DFT results

[rev-vdW-DF2] Sc2Ge2O5 in P-3m1 (remark: doubtful): hole mass (harmonic mean over directions) = 1.803 m_e